Calculated properties

* tetragonal WSi2: GGA-PBE unit-cell parameter a 3.230 Å, lattice parameter c 7.866 Å [measured: a = 3.211, c = 7.868 Å (C11)]
* hcp Re (11-20) surface [#194], film 6.9 angstroms in thickness: MACE-MPA-0 (machine-learned potential) surface energy 3.24 J/m2
* In3Ga2PAs4 [#44]: DFT-LDA calculated VBM–CBM gap 0.00 eV
* BiSb3Se3Te3 [#8], V_Sb (q = 0) (site 1 of 3), 30 atoms per supercell: PBE+D3(BJ) average outward movement of the atoms coordinating the defect site -0.024 Å, maximum displacement of a host atom from its unrelaxed position 0.123 Å
* ZnAl [#166]: GGA-PBE N(E) within ~0.2 eV of EF 0.313 states/eV per atom, Fermi velocity averaged over the Fermi surface 14.45 10⁵ m/s
* PbCdS2 [Pmn21]: GGA-PBEsol ΔEf -0.49 eV per atom
* W5Mo2 (001) surface [#12], film 10.5 angstroms in thickness: optB88-vdW calculated VBM–CBM gap 0.00 eV
* SrPb (010) surface [#63], film 6.1 angstroms in thickness: GGA-PBE (remark: doubtful: it includes the strain energy of another functional's geometry) surface energy 0.31 J/m2